Computed values

Crystal, Space group, Case, Functional, Remark, Result
the gas-phase ligand exchange GeCl4 + Si2H6 → GeHCl3 + SiH3SiH2Cl, -, -, PW6B95-D3(BJ)//ωB97X-D3(BJ), not checked against measurements, "activation enthalpy at 298 K (from separated reactants, singlet path) 158.9 kJ/mol"
the gas-phase dissociative electron attachment e⁻ + SiH(NMe2)2 → SiH(NMe2) + NMe2⁻, -, -, CCSD(T)//ωB97X-D3(BJ), not checked against measurements, thermochemical threshold energy at 0 K 1.68 eV
monoclinic HfO2, P21/c, "interstitial Ni, charge +1, spin 1/2, about Ci symmetry", DD-PBE0 on HSE06 geometries, -, net spin on all the Hf atoms -0.02 electrons; net spin on all the Ni atoms 0.89 electrons; net spin on all the O atoms 0.13 electrons
SiH3I adsorbed on the Ni/Si termination of NiSi(111), -, -, optB88-vdW//rev-vdW-DF2, the same calculation in rev-vdW-DF2 missed its lab check, "adsorption energy (negative if bound) -0.58 eV; formation energy (against SiH4(g), HI(g) and H2(g)) -1.25 eV"
WC (tungsten carbide), P-6m2, Mn on the W site, r2SCAN, -, Bader charge of Mn 0.90 e; magnetic moment of Mn 0.0 μB; relaxation volume -4.2 Å³; shortest Mn-C distance 2.16 Å; shortest Mn-W distance 2.81 Å
TiSi (titanium monosilicide), Pnma, "(101) facet, outer planes as cut: TiSi/Si/Si/Si at depths of 0.0/0.4/1.2/1.5 Å, axes: 6.5 × 3.6 × 5.0 Å", optB88-vdW//rev-vdW-DF2, not checked against measurements, surface energy (at mid-range chemical potentials) 1.81 J/m2
gas-phase dissociation AlF3(PMe3)⁺ (in loosely held pieces) → AlF3 + PMe3⁺, -, -, ωB97M-V//ωB97X-D3(BJ), not checked against measurements, dissociation energy at 0 K 0.23 eV
gas-phase ligand exchange Ir(EtCp)(chd) + AlCl3 → Ir(chd)Cl + Al(EtCp)Cl2, -, "chd: 1,3-cyclohexadiene", ωB97M-V//ωB97X-D3(BJ), -, Eckart tunneling factor at the highest transition state (100 °C) 1; Eckart tunneling factor at the highest transition state (200 °C) 1; Eckart tunneling factor at the highest transition state (300 °C) 1; Eckart tunneling factor at the highest transition state (400 °C) 1
"methylated amorphous SiO2 (a model of SiOCH), with 2.8 Si-CH3 and 1.4 OH per nm²", -, "(ethylcyclopentadienyl)(pyrrolyl)ruthenium adsorbed on a full inhibitor layer of acetic acid (bound by AcOH + OH* → C2H3O2* + H2O; 0.7 per nm²), 1.45 nm² cell", rev-vdW-DF2//r²SCAN+rVV10, not checked against measurements; one patch of a glass that a learned potential made; the slab may have a lower form, molecular adsorption energy (negative if bound) -0.59 eV
reaction Ru(CH2CHCH2)2(cod)* + O* → Ru(CH2CHCH2)(cod)* + CH2CHCH2O* on Ru(0001), -, "cod: 1,5-cyclooctadiene", optB88-vdW//rev-vdW-DF2, "the same calculation in rev-vdW-DF2 missed its lab check; only an estimate, as no saddle converged", activation barrier from the separately adsorbed reactants 1.45 eV
gaseous RuF3Cl, -, name: chlorotrifluororuthenium, ωB97X-D3(BJ), a ground state's spin is unsure, Ru-F distance (center to ligand) 1.838 Å; Ru-Cl distance 2.204 Å; smallest Cl-Ru-F angle 94 degrees; largest Cl-Ru-F angle 151 degrees; smallest F-Ru-F angle 92 degrees; largest F-Ru-F angle 158 degrees
CsCl-type MgRh, -, -, r²SCAN + SOC, not checked against measurements, product ρλ of resistivity and mean free path (constant mean free path) 7.77 ×10⁻¹⁶ Ω m²
"vacancy-compensated Y-doped Pca2₁ Hf0.5Zr0.5O2, Y on 6.25% of cation sites and vacancies on 1.56% of O sites", -, "epitaxially strained to the (001) plane of the polar phase at -2% biaxial strain, in its own lowest-energy orientation, single Hf15Zr15Y2O63 SQS", r²SCAN+rVV10, not checked against measurements, shortest edge of the pseudocubic cell 4.954 Å; middle edge of the pseudocubic cell 5.157 Å; longest edge of the pseudocubic cell 5.285 Å
rutile TiO2 with 1 Be for Ti and 2 interstitial H in 8 formula units, -, "lowest arrangement found, stress-free, space group P1", r²SCAN+rVV10, not checked against measurements; the rutile cell is partly reconstructed, calculated band gap 2.66 eV
polar orthorhombic (Pca21) HfO2 with Al on 12.5% of the cation sites and compensating vacancies on 3.12% of the O sites, -, "stress-free, one quasi-random Hf28Al4O62 cell, single domain, axis 1 the long one and 3 along the polarization as counted from fluorite", r2SCAN, not checked against measurements; a more distorted form of the stress-free polar phase is lower, elastic constant C11 248 GPa; elastic constant C22 372 GPa; elastic constant C33 339 GPa; elastic constant C23 122 GPa; elastic constant C13 52 GPa; elastic constant C12 111 GPa
gas-phase dissociative ionization e⁻ + HfCl2(NEt2) → HfCl2 + NEt2⁺ (rearranged) + 2 e⁻, -, -, B2GP-PLYP-D3(BJ)//ωB97X-D3(BJ), not checked against measurements; spin-contaminated, thermochemical threshold energy at 0 K 9.28 eV
free pair of neutral fluorine and rhenium atoms, -, "lowest-energy electronic solution found, classical scattering integral over the repulsive part of the pair potential, energy as E_CM", scalar-relativistic Hartree-Fock, not checked against measurements, momentum-transfer cross section (at 100 eV) 2.98 Å²; momentum-transfer cross section (at 300 eV) 1.83 Å²; momentum-transfer cross section (at 1000 eV) 0.981 Å²; momentum-transfer cross section (at 3000 eV) 0.485 Å²
first intermediate of Ge–O bond scission in GeF3-OGe(OH)3 (GeO2 cluster model) by HCl in water, -, "3 further explicit waters, etchant at 1 mol/L, its parts already together, associative path; at this point: adduct", ωB97M-V/SMD//B3LYP-D4, -, Ge-O Wiberg bond order (bond to the leaving group) 0.73; intrinsic atomic orbital charge on the central Ge 1.91 e; intrinsic atomic orbital charge on the leaving O -0.93 e
the reaction OH* → H* + O* on Pt(111), -, -, r²SCAN+rVV10//rev-vdW-DF2, not checked against measurements, reaction energy (each species adsorbed separately) -0.15 eV
clean NiAl (110) facet, -, "reaction RuCp2 → Ru(C5H5)* + C5H5* (RuCp2 = bis(cyclopentadienyl)ruthenium), 0.92 nm² supercell, gas pressure 10 Pa", transition-state theory on rev-vdW-DF2//r²SCAN+rVV10, "this method missed its lab check on sticking probabilities; a higher saddle may lie on the way; a lower path may exist; other bonds change too; the product can fall back, so it assumes a further step that takes 1 s; the saddle covers only part of the step; with estimated vibrations", "log10 of the net rate per site in s⁻¹, ignoring competing reactions (150 °C) -11.5; log10 of the net rate per site in s⁻¹, ignoring competing reactions (250 °C) -9.2; log10 of the net rate per site in s⁻¹, ignoring competing reactions (350 °C) -8.3; log10 of the net rate per site in s⁻¹, ignoring competing reactions (450 °C) -8.8"
the gas-phase ion-pair formation e⁻ + BF2Cl → BFCl⁺ + F⁻ + e⁻, -, -, r²SCAN-D4//ωB97X-D3(BJ), not checked against measurements, thermochemical threshold energy at 0 K 11.78 eV
a Ge vacancy near the interface of pseudomorphic Si0.5Ge0.5 on Si(001), -, "4.9 Å into the Si0.5Ge0.5 from interface 1, at a site bonded to 2 Ge + 2 Si", HSE06, one site in one model; this method missed its lab check, isotropic Si-29 hyperfine coupling of the atom with the most spin (charge state -1) -405.7 MHz
"Ir(111), with a quarter layer of O in fcc hollows (2×2)", -, "C atom (bonded to H and 2 C, and to Ir of the surface; C-C 1.49 to 1.54 Å, C-surface Ir 2.10 Å) of intact adsorbed pyrrole, coverage 0.98 per nm²", PBEsol ΔSCF on r²SCAN+rVV10 geometries, not checked against measurements; a bond of the surface opens, "core-level C 1s binding-energy shift (relative to C bonded to H and 2 C in gaseous pyrrole, after adding the adsorbate-free surface's work function) -0.44 eV"
cleavage of the CHClI–I bond in gas-phase CHClI2, -, -, PBE0-D3(BJ)//ωB97X-D3(BJ), not checked against measurements, bond dissociation energy at 0 K 1.83 eV
gas-phase reaction Mo(O)HBr3 → MoOBr2 + HBr, -, -, transition-state theory on r²SCAN-D4//ωB97M-V, not checked against measurements; the program warned about an electronic state; the products need a change of spin, log10 of the high-pressure rate constant in s⁻¹ (200 °C) 2.4; log10 of the high-pressure rate constant in s⁻¹ (300 °C) 4.4; log10 of the high-pressure rate constant in s⁻¹ (400 °C) 5.8
the reaction Ti(N(CH3)2)3(NH2)(Cp)* → Ti(N(CH3)2)2(NH2)(Cp)* + N(CH3)2* on N/Ti-terminated TiN(100), -, -, rev-vdW-DF2, this method puts whole depositions too far uphill, reaction energy (each species adsorbed separately) -1.23 eV
the reaction CoH(PF3)4* → Co(PF3)4* + H* on Al/Co-terminated CoAl(110) precovered with 1.9 PF3 per nm², -, 1.6 nm² cell, r²SCAN+rVV10//rev-vdW-DF2, the same calculation in rev-vdW-DF2 missed its lab check on clean surfaces' barriers; the program warned about an electronic state; the slab's lower magnetic state isn't used, "activation barrier from the adsorbed reactant 0.57 eV; energy of the transition state relative to the gas-phase reactant -0.27 eV; energy of the transition state less that on the clean surface, both relative to the gas -0.03 eV"
cubic yttria, Ia-3, "pair made of the H interstitial and Si on the Y site, lowest-energy configuration for each charge state", DD-r²SCAN, its two charges lie on unlike sites or axes; not checked against measurements, transition level above valence band (+2/0) 4.34 eV; pressure coefficient of the transition level's height above the valence band (+2/0) 32 meV/GPa; pressure coefficient of the transition level's depth below the conduction band (+2/0) -3 meV/GPa
gas-phase dissociative ionization e⁻ + NbEtCl4 → NbCl4 + C2H5⁺ + 2 e⁻, -, -, B2GP-PLYP-D3(BJ)//ωB97X-D3(BJ), not checked against measurements, thermochemical threshold energy at 0 K 9.76 eV
the gas-phase dissociative electron attachment e⁻ + Se(NMe2) → Se⁻ + NMe2, -, -, B2GP-PLYP-D3(BJ)//ωB97X-D3(BJ), not checked against measurements, thermochemical threshold energy at 0 K 0.56 eV
low-density non-crystalline InGaZnO4 (mass density 5.53 g/cm³), -, "O atom (bonded to 2 In, 1 Ga and 1 Zn; 3.34 Å from the defect) at interstitial H (charge -1; as a hydroxyl; nearest metals In at 2.6 Å, Ga at 2.6 Å, Ga at 3.1 Å, In at 3.3 Å and Ga at 3.4 Å)", HSE06 on r²SCAN geometries, "such values missed their lab check; a learned potential made the glass; metals trap two of the electrons, and in HSE06 such forms are almost never as stable as charge +1; the sign means little, as η is near 1", quadrupole coupling C_Q of ¹⁷O 2.75 MHz
gas-phase reaction CH3NCHC(CH2)OH → CH3NCHCCH + H2O, -, -, transition-state theory on r²SCAN-D4//PBE0-D3(BJ) with Lindemann falloff, the same calculation in ωB97M-V missed its lab check on main-group rates, "log10 of the rate constant in s⁻¹ (300 °C, in 100 Pa of N2) -17.0"